DFT results

Sr2Ni2As2N (space group C2/m) was studied in HSE, where its calculated E_gap equals 0.00 eV. BaGdO6I (space group P312) was studied in LC-ωPBE, where its magnetization M equals 0.78 Bohr magnetons per atom. Co4Pd3Ir (space group Immm) was studied in GGA-PBEsol, where its spin polarization around the Fermi energy equals -38.09 % and its max. atomic spin moment m_s equals 1.833 Bohr magnetons. Zn5S3Se2 (space group R3m) (-2.25% uniaxial strain along [0001]) was studied in r²SCAN, where its volume equals 20.5 Å^3/atom.